[DFT (r2SCAN)] NiSiTa in Pnma, no. 62, partner: Ni(001), face: (1 1 0): work of adhesion to Ni(001) by r2SCAN = 3.97 J/m², wetting ratio with Ni(001) by r2SCAN = 0.77, energy of the interface with Ni(001) by r2SCAN = 1.40 J/m²